DFT results

rev-vdW-DF2 gives one Ni atom replacing one Si atom 4.4 Å under the Si-terminated (111) face of TiSi2 in the C54 structure (axes a < b < c) (remark: the clean surface is partly reconstructed) a Δz of Ni from the topmost clean-surface atoms (positive outward) of -4.27 Å, a displacement Δr of Ni from its nominal lattice site of 0.15 Å, a r(Ni–nearest Si) of 2.30 Å, a r(Ni–nearest Ti) of 2.55 Å, a net charge on nickel (Bader partitioning) of -0.63 e and a maximum relaxation distance of any host atom of 0.27 Å. HSE06 predicts that single Na adatom on a freestanding 1T-SnS2 monolayer (remark: a carrier spreads over the cell; such sites, shapes and spins missed their lab check) has a M_tot (spin only, q = 0) of 1 μ_B, a d_min(Na–S) in charge state 0 of 2.80 Å, a height of sodium above the surface atomic plane of the 2D layer (charge state 0) of 1.87 Å and a QB(Na) at q = 0 of 0.90 e. r2SCAN-D4//ωB97X-D3(BJ) gives the product complex of the gas-phase silylation CoCp2 + SiH4 → Co(SiH3)Cp + CpH (doublet) (remark: not checked against measurements) an enthalpy at 298 K with respect to the infinitely separated reactants of 31.9 kJ mol⁻¹. transition-state theory on r2SCAN-D4//PBE0-D3(BJ) predicts that the gas-phase reaction Si(NEt2)4 → SiH(NEt2)3 + EtN=CHMe (remark: not checked against measurements) has a log10 k_uni (s⁻¹) in the high-pressure limit at 200 °C of -20.9, a log10 k_uni (s⁻¹) in the high-pressure limit at 300 °C of -14.9 and a log10 k_uni (s⁻¹) in the high-pressure limit at 400 °C of -10.6. RPBE-D3//r2SCAN+rVV10 gives AlEt3 adsorbed on a free monolayer of MoS2, with one top S in 16 missing (coverage 0.72 per nm², intact) (remark: not checked against measurements; counts from the monomer, though the vapour can be largely dimers) a binding energy to the surface (negative if bound) of -0.92 eV. scalar-relativistic ωB97M-V predicts that an isolated system of one neutral magnesium atom and one neutral bromine atom (lowest electronic state found, head-on collision, by centre-of-mass energy) (remark: not checked against measurements) has an apsis of the collision at 1 eV of 1.780 Å, an apsis of the collision at 3 eV of 1.689 Å, an apsis of the collision at 10 eV of 1.503 Å, an apsis of the collision at 30 eV of 1.250 Å, an apsis of the collision at 100 eV of 0.932 Å and an apsis of the collision at 1000 eV of 0.4749 Å. B3LYP-D4/C-PCM predicts that the third transition state in the aqueous cleavage of the Si-O bond of Si(OH)3-OAl(OH)2(H2O) (a cluster model of a silicate of Al) by HF2⁻ (3 further explicit waters, etchant at 1 mol/L, associative path; at this point: Si-O breaks) has a Si(central)–O(leaving) bond length of 2.254 Å and an imag. freq. (abs. value) of 126 cm^-1. r2SCAN+rVV10 gives SiHCl3 adsorbed on Si(100)-(2×1), with one Cl on each dimer atom (coverage 0.85 per nm², intact) a minimum non-bonding Cl···Cl separation, adsorbate to surface of 3.62 Å, a largest Si-Cl bond length change upon adsorption of 0.003 Å and a largest Si-H bond length change upon adsorption of 0.000 Å. HSE06 on r2SCAN geometries predicts that an O atom (bonded to 3 In; 2.98 Å from the defect) at an O vacancy holding one H (charge -1; as H on metal; the missing O was bonded to 2 In and 1 Ga; nearest metals In at 1.8 Å, In at 2.2 Å, Ga at 2.9 Å, Ga at 3.2 Å and Ga at 3.2 Å) in amorphous In-Ga-O with In:Ga = 2:1 (remark: such values missed their lab check; a learned potential made the glass; it may ionize in a larger cell; metals trap two of the electrons, and in HSE06 such forms are almost never as stable as charge +1) has a ¹⁷O QCC (C_Q) of 3.01 MHz. rev-vdW-DF2 gives interstitial fluorine just below the tungsten (110) surface (1.8 F atoms/nm², most stable site 2.15 to 4.3 Å deep) a maximum relaxation distance of any host atom of 0.43 Å and an elastic energy of the host crystal of 2.53 eV. RPBE//rev-vdW-DF2 predicts that the splitting of surface-bound Si3H8 into adsorbed SiH3SiH2SiH2 and one hydrogen adatom on the silicon-terminated (112) face of tetragonal MoSi2 precovered with 12.1 oxygen atoms per square nanometer (1.24 nm² cell) (remark: the layer has a lower arrangement that the search missed; the surface itself rearranges; may include a further rebuilding of the surface; the saddle is mainly another motion than the bond's breaking; it binds differently on the clean surface) has a transition-state energy relative to that on the clean surface, both referenced to the gas phase of 0.43 eV. HSE06 predicts that boron at the silicon position adjacent to fluorine at the oxygen position in alpha-quartz silica (charge -1, spin 1/2, about C1 symmetry, nucleus: O with 2 Si at 1.59 to 1.65 Å, 1.65 Å from the atom with the most spin) (remark: this charge is never the stable one) has a ¹⁷O isotropic hyperfine coupling constant of -125 MHz, a ¹⁷O anisotropic HFCC A_aniso (A∥ = A_iso + 2A_aniso) of -11.9 MHz, a nuclear quadrupole coupling constant of ¹⁷O of -5.17 MHz, an EFG asymmetry (Vxx − Vyy)/Vzz of 0.16, an integrated spin magnetization in the atom's Voronoi volume of 0.090 electrons and a l = 0 projected spin population in the atom's PAW sphere of 0.014 electrons. optB88-vdW//rev-vdW-DF2 gives the reaction SiHCl2* → SiCl2* + H* on Rh(211) (remark: the same calculation in rev-vdW-DF2 missed its lab check; the saddle is mainly another motion than the bond's breaking) an ETS − EIS, with the adsorbed reactant as initial state of 0.31 eV. optB88-vdW//r2SCAN+rVV10 gives the reaction O-H* + MoCp2H2 → O-MoH2(C5H5)* + CpH (MoCp2H2 = bis(cyclopentadienyl)dihydridomolybdenum) at a full inhibitor layer of bis(dimethylamino)dimethylsilane (bound by SiMe2(NMe2)2 + H* → SiC4H12N* + C2H7N; 1.8 per nm²) on amorphous Al2O3 with 7.2 OH/nm² (1.11 nm² cell) (remark: not checked against measurements; one patch of a glass that a learned potential made; the slab has a lower form) an energy of the transition state with respect to the separated reactants of 1.69 eV, an energy barrier with respect to the adsorbed state of 2.47 eV, a transition-state energy difference between the inhibited and uninhibited surfaces (inhibited − uninhibited, each at its best site) of 1.37 eV, an adsorbed-product state energy with respect to the isolated reactants of 0.76 eV and an overall reaction energy, separated reactants to separated products of 1.07 eV. ωB97X-D3(BJ) gives gaseous Rh(O2CH)3 (name: tris(formato)rhodium) a charge on the Rh atom from Hirshfeld population analysis (HPA) of 0.60 e and a Hirshfeld charge on each formato ligand of -0.20 e. RPBE on r2SCAN geometries predicts that the intrinsic SF on (111) in cubic Ag (silver) (Fm-3m) (under 3% tensile strain along the plane's normal, counting the work against that constant stress) (remark: not checked against measurements) has a fault energy per unit area of 5.8 mJ/m².